Simulation summary

A (001)-cut slab of thorium mononitride (≈13 Å thick, Th → Zr substitution at the outermost Th sites) was studied in PBEsol, where its average DOS within approximately ±0.2 eV of the Fermi level equals 0.432 states/eV per atom.
The (101) surface plane of Hf2AgZn2 (space group P4/mbm, #127) (10.2 Å thick) was studied in r2SCAN, where its average DOS within approximately ±0.2 eV of the Fermi level equals 0.730 states/eV per atom.
The (311) surface plane of Cu3Au-type NbIr3 (3.5 Å thick) was studied in PBEsol, where its average DOS within approximately ±0.2 eV of the Fermi level equals 1.431 states/eV per atom.
Within r2SCAN, the (100) surface of Ca4Pd2N (space group I4/mmm) (11.7 Å film) (remark: doubtful: the k-mesh, or the interpolation on it, may be too coarse) is found to have an average DOS within approximately ±0.2 eV of the Fermi level of 0.417 states/eV per atom.
A (010)-cut slab of La6Ag5Al (~8 Å slab cut parallel to {110} of the cubic parent structure, with Mg occupying the outermost Ag sites) was studied in LDA (remark: doubtful), where its average DOS within approximately ±0.2 eV of the Fermi level equals 1.247 states/eV per atom.
The (111) surface plane of Hf3Si (space group Pm-3m, #221) (4.9 Å thick) was studied in HSE06, where its average DOS within approximately ±0.2 eV of the Fermi level equals 1.124 states/eV per atom.
The (10-10) surface plane of Co2AlSi2 (space group P-3m1, #164) (6.7 Å thick) was studied in HSE06, where its average DOS within approximately ±0.2 eV of the Fermi level equals 0.316 states/eV per atom.
The (110) surface plane of LaYInGa (space group F-43m, #216) (10.5 Å thick) was studied in r2SCAN+SOC, where its average DOS within approximately ±0.2 eV of the Fermi level equals 0.695 states/eV per atom.
TiMn2Ga5 (space group I4/mmm, #139) was studied in vdW-DF-C09, where its average DOS within approximately ±0.2 eV of the Fermi level equals 0.431 states/eV per atom, its spin polarization ratio near the Fermi energy equals -3.17 % and its maximum site-projected spin moment equals 2.243 Bohr magnetons.
The (100) surface plane of PdNiAu6 (space group I4/mmm, #139) (6.0 Å thick) was studied in HSE06, where its average DOS within approximately ±0.2 eV of the Fermi level equals 0.282 states/eV per atom, its spin polarization ratio near the Fermi energy equals -0.03 % and its maximum site-projected spin moment equals 1.046 Bohr magnetons.
HfNb5C4 (space group C2/m, #12) was studied in r2SCAN+SOC, where its average DOS within approximately ±0.2 eV of the Fermi level equals 0.371 states/eV per atom.
Within BEEF-vdW, the (10-10) surface plane of Hf2RuAl3 (space group P6_3/mmc, #194) (4.5 Å thick) is found to have an average DOS within approximately ±0.2 eV of the Fermi level of 1.098 states/eV per atom.
Ca2Ag (space group P-62m, #189) was studied in HSE06 (remark: doubtful), where its average DOS within approximately ±0.2 eV of the Fermi level equals 0.477 states/eV per atom.
The (001) surface plane of Mn3P (space group Cmcm, #63) (8.6 Å thick) was studied in r2SCAN+rVV10 (remark: not the ground state), where its average DOS within approximately ±0.2 eV of the Fermi level equals 0.553 states/eV per atom, its spin polarization ratio near the Fermi energy equals -1.15 % and its maximum site-projected spin moment equals 4.035 Bohr magnetons.
Within HSE06, SrIrSi (space group P4/nmm, #129) is found to have an average DOS within approximately ±0.2 eV of the Fermi level of 0.406 states/eV per atom.
Within r2SCAN+SOC, the (10-10) surface plane of CaCu2Ge (space group P6_3/mmc, #194) (7.1 Å thick) (remark: doubtful) is found to have an average DOS within approximately ±0.2 eV of the Fermi level of 0.235 states/eV per atom.